Calculated properties

## Hf0.5Zr0.5O2:Ba (Pca2₁, 3.12% cation-site substitution, 1.56% of O sites vacant for charge balance), (001) epitaxial film, -3% biaxial strain, alloy modeled by one Zr16Hf15BaO63 SQS
r²SCAN results
remark: not checked against measurements
orientationally averaged static dielectric constant, clamped cell: 21.8
out-of-plane static dielectric constant at fixed strain: 24.8
mean electronic dielectric constant: 4.88
static k value along the long a-axis at fixed strain: 19.0
clamped static relative permittivity along b: 21.7
κ along the polar axis c (static, fixed strain): 24.8

## polar orthorhombic (Pca21) Hf0.5Zr0.5O2 with Y on 12.5% of the cation sites and compensating vacancies on 3.12% of the O sites, (001) film at 0% biaxial strain, one quasi-random Hf14Zr14Y4O62 cell
r²SCAN results
remark: not checked against measurements
orientationally averaged static dielectric constant, clamped cell: 24.4
out-of-plane static dielectric constant at fixed strain: 28.0
mean electronic dielectric constant: 4.70
static k value along the long a-axis at fixed strain: 20.6
clamped static relative permittivity along b: 24.7
κ along the polar axis c (static, fixed strain): 28.0

## monoclinic (P21/c) ZrO2 with Gd on 12.5% of the cation sites and Ta on 12.5% of the cation sites, stress-free, one quasi-random Zr24Gd4Ta4O64 cell
LDA results
orientationally averaged static dielectric constant, clamped cell: 20.3
minimum principal value of the static relative permittivity tensor at fixed strain: 16.2
intermediate principal static dielectric constant at constant strain: 21.3
largest eigenvalue of the static dielectric tensor at fixed strain: 23.5

## rutile TiO2 with 2 La_Ti and 2 Li_i per 8-f.u. cell, lowest arrangement found, stress-free, space group Ima2, the ideal rutile cell's axes a ≤ b, single domain at 0 K and fixed strain
r2SCAN+rVV10 with PBEsol's Born charges and ε∞ results
remark: this method missed its lab check; the cell is polar, so this may be a frozen ferroelectric's response; undoped rutile TiO2 comes out much too soft
average static permittivity ⟨εs⟩: 30.0
static relative permittivity along the a axis: 34.7
static dielectric constant along b: 34.7
static εr along c: 20.8

## m-phase HfO2 (space group P21/c) with 12.5% Ce on the cation sublattice in a clustered, adjacent-site configuration, variable-cell relaxation to zero stress, Hf28Ce4O64 supercell
r2SCAN+rVV10 results
orientationally averaged static dielectric constant, clamped cell: 19.3
minimum principal value of the static relative permittivity tensor at fixed strain: 16.3
intermediate principal static dielectric constant at constant strain: 19.8
largest eigenvalue of the static dielectric tensor at fixed strain: 21.8

## monoclinic (P21/c) HfO2 with La on 12.5% of the cation sites and compensating vacancies on 3.12% of the O sites, clamped to the polar phase's (001) plane at 0% biaxial strain, in its own lowest orientation, one quasi-random Hf28La4O62 cell
PBEsol results
remark: not checked against measurements
orientationally averaged static dielectric constant, clamped cell: 19.2
static κ normal to the film at fixed strain, long axis out-of-plane, 2-fold axis in-plane: 16.9
mean electronic dielectric constant: 4.91
minimum principal value of the static relative permittivity tensor at fixed strain: 16.7
intermediate principal static dielectric constant at constant strain: 20.0
largest eigenvalue of the static dielectric tensor at fixed strain: 20.9

## B1 MgO, (001)-oriented film under +1% biaxial strain, space group I4/mmm, pseudocubic axes with a ≤ b, single domain, 0 K, constant strain
LDA results
remark: not checked against measurements; r2SCAN+rVV10 misses the rise in permittivity seen in real (Be,Mg)O films
average static permittivity ⟨εs⟩: 9.91
static k value in the film thickness direction: 8.65
static relative permittivity along the a axis: 10.5
static dielectric constant along b: 10.5
static εr along c: 8.65

## HfO2:Gd (Pca2₁, 12.5% cation-site substitution, 3.12% of O sites vacant for charge balance), (111) epitaxial film, +2% biaxial strain, alloy modeled by one Hf28Gd4O62 SQS
r²SCAN results
remark: not checked against measurements; the polar phase is strongly distorted
orientationally averaged static dielectric constant, clamped cell: 27.8
out-of-plane static dielectric constant at fixed strain: 27.3
mean electronic dielectric constant: 4.55
static k value along the long a-axis at fixed strain: 21.2
clamped static relative permittivity along b: 26.8
κ along the polar axis c (static, fixed strain): 35.5